Computed values

compound & symmetry & functional & magnetization M [Bohr magnetons per atom] \\
\hline
monoclinic La2CoSnO6 & P21/c, monoclinic & r²SCAN+U+rVV10 & 0.00 \\